{"formula": "gas-phase reaction between Ta(CH3)3Cl2 and atomic H yielding Ta(CH2)(CH3)2Cl2 and H2 by abstraction", "xc": "ωB97X-D3(BJ)", "net atomic charge of Ta in the first product by Hirshfeld partitioning [e]": 0.65, "new H-H bond length (product 2) [Å]": 0.76, "MBO of the newly formed H–H bond in the second product": 1.00}